Simulation summary

According to PET-MAD-S 1.6+D3(BJ) (machine-learned potential), CuAu-ordered AlGaN2 in P-4m2, #115 ((001) plane strained biaxially by +2%) has a minimum optical phonon frequency ω_min at the Γ point (imaginary modes negative) of 269.4 cm^-1.